{"formula": "the reaction HCOOH* → HCO* + OH* on Ru(10-15) precovered with 1.2 chd per nm²", "case": "1.69 nm² cell, chd: 1,3-cyclohexadiene", "xc": "RPBE//rev-vdW-DF2", "remark": "the clean surface's cell may differ in width", "change in transition-state energy from the clean surface, with both energies relative to the gas [eV]": 0.18}
{"formula": "the reaction AlH3(N(CH3)3)* → AlH3* + N(CH3)3* on Al-terminated RuAl(100) precovered with 2.5 acac per nm²", "case": "1.61 nm² cell, acac: acetylacetonate", "xc": "r²SCAN+rVV10//rev-vdW-DF2", "remark": "the same calculation in rev-vdW-DF2 missed its lab check on clean surfaces' barriers; the barrier may be too high, as the path starts above the reactants' lowest state; the clean surface's cell may differ in width", "change in transition-state energy from the clean surface, with both energies relative to the gas [eV]": 0.29}
{"formula": "N2H4* → NH2NH* + H* on Cp-precovered Rh(111) (1.3 Cp/nm²)", "case": "1.57 nm² surface supercell", "xc": "rev-vdW-DF2", "remark": "this method missed its lab check on clean surfaces' barriers; the clean surface's cell may differ in width", "change in transition-state energy from the clean surface, with both energies relative to the gas [eV]": 0.17}
{"formula": "CH3CH(CH3)OH* dissociation to CH3CH(CH2)OH* and H* on the Ir(111) surface with 1.9 preadsorbed EtCp ligands per nm²", "case": "1.61 nm² surface supercell", "xc": "RPBE//rev-vdW-DF2", "remark": "it binds differently on the clean surface; the clean surface's cell may differ in width", "change in transition-state energy from the clean surface, with both energies relative to the gas [eV]": 0.52}
{"formula": "CH3CH2OH* → CH2CH2OH* + H* on Mo(110) precovered with 2.9 (CH3)3CN/nm²", "case": "1.75 nm² surface supercell", "xc": "r²SCAN+rVV10//rev-vdW-DF2", "remark": "the same calculation in rev-vdW-DF2 missed its lab check on clean surfaces' barriers; the clean surface's cell may differ in width", "change in transition-state energy from the clean surface, with both energies relative to the gas [eV]": 0.69}
{"formula": "the reaction RhCl(CO)* → RhCl* + CO* on Si-terminated MnP-type RhSi(011) (axes b < a < c) precovered with 3.8 Cl per nm²", "case": "1.58 nm² cell", "xc": "r²SCAN+rVV10//rev-vdW-DF2", "remark": "the same calculation in rev-vdW-DF2 missed its lab check on clean surfaces' barriers; the barrier may be too high, as the path starts above the reactants' lowest state; the saddle has no imaginary mode on a rigid slab; the clean surface was searched harder than the layer", "change in transition-state energy from the clean surface, with both energies relative to the gas [eV]": 0.26}
{"formula": "AlCl3(ads) → AlCl2(ads) + Cl(ads) on Al-terminated Al3Ti(110), CH3-precovered at 8.6 nm⁻²", "case": "1.4 nm² surface supercell", "xc": "RPBE//rev-vdW-DF2", "remark": "the layer has a lower arrangement that the search missed; the barrier may be far too high, as the path may not begin at the reactant's lowest pose; the surface itself rearranges; counts from the reactant's rearranged layer; the top may be too high, as its layer is in a higher form than the reactant's; the layer is metastable; only an estimate, as no saddle converged; it binds differently on the clean surface", "change in transition-state energy from the clean surface, with both energies relative to the gas [eV]": 4.46}
{"formula": "Ni(PF3)4* → Ni(PF3)3* + PF3* on PF3-precovered (1.9 nm⁻²) Ni/Si-terminated NiSi(111)", "case": "1.54 nm² surface supercell", "xc": "RPBE//rev-vdW-DF2", "remark": "the clean surface was searched harder than the layer", "change in transition-state energy from the clean surface, with both energies relative to the gas [eV]": 0.56}
{"formula": "splitting of adsorbed SiHCl3 into adsorbed SiCl3 and one hydrogen adatom on Si-terminated NbSi2(10-12) with silicon predeposited at an areal density of 13.7 atoms/nm²", "case": "1.53 nm² surface supercell", "xc": "r²SCAN+rVV10//rev-vdW-DF2", "remark": "the same calculation in rev-vdW-DF2 missed its lab check on clean surfaces' barriers; the layer has a lower arrangement that the search missed; the surface itself rearranges; the clean surface's value is doubtful", "change in transition-state energy from the clean surface, with both energies relative to the gas [eV]": 0.48}
{"formula": "the reaction SiH2Cl2* → SiH2Cl* + Cl* on Co/Si-terminated CoSi(100) precovered with 13.7 Si per nm²", "case": "1.17 nm² cell", "xc": "optB88-vdW//rev-vdW-DF2", "remark": "the same calculation in rev-vdW-DF2 missed its lab check on clean surfaces' barriers; it binds differently on the clean surface", "change in transition-state energy from the clean surface, with both energies relative to the gas [eV]": 1.37}
{"formula": "Ni(iPr-amd)2* → Ni(CH3CH(CH3)NC(CH3)NC(CH3)CH3)(iPr-amd)* + H* on Al/Ni-terminated NiAl(110) precovered with 3.0 C2H5 per nm²", "case": "1.64 nm² cell, iPr-amd: N,N'-diisopropylacetamidinate", "xc": "rev-vdW-DF2", "remark": "this method missed its lab check on clean surfaces' barriers; the clean surface was searched harder than the layer; it binds differently on the clean surface", "change in transition-state energy from the clean surface, with both energies relative to the gas [eV]": 0.70}
{"formula": "the reaction MoOCl4* → MoOCl3* + Cl* on Si-terminated Mo3Si(110) precovered with 5.2 I per nm²", "case": "1.35 nm² cell", "xc": "rev-vdW-DF2", "remark": "this method missed its lab check on clean surfaces' barriers; only an estimate, as no saddle converged; it binds differently on the clean surface", "change in transition-state energy from the clean surface, with both energies relative to the gas [eV]": 1.68}